Compound & Case & Method & Remark & Mean reaction energy between zero coverage and this coverage [eV] \\
\hline
Cu(111) surface carrying 1.5 adsorbed iodine atoms per nm², with no termination before adsorption & reaction I(g) → I(surface), 0.66 nm² cell & RPBE//r2SCAN+rVV10 & r2SCAN+rVV10 missed its lab check & -2.18 \\
initially clean monoclinic HfO2(-111) with 5.3 O per nm² each replaced by 2 F & reaction O(surface) + F2(g) → 2 F(surface) + 1/2 O2(g), 1.31 nm² cell & rev-vdW-DF2//r2SCAN+rVV10 & not checked against measurements & -4.77 \\
Al(111) surface carrying 7.3 adsorbed fluorine atoms per nm², with no termination before adsorption & reaction HF(g) → F(surface) + 1/2 H2(g), 0.83 nm² cell & r2SCAN+rVV10 & this method missed its lab check; a rebuilt layer, which a real surface needn't reach & -1.77 \\